First-principles data

With r²SCAN+rVV10 with HSE06 band edges, we obtain for PbFCl-type BaHCl(001) on a tetragonal Ag₂BaGeS₄(001) substrate a valence offset (film less substrate) of -1.09 eV and a conduction offset (film less substrate) of 1.72 eV.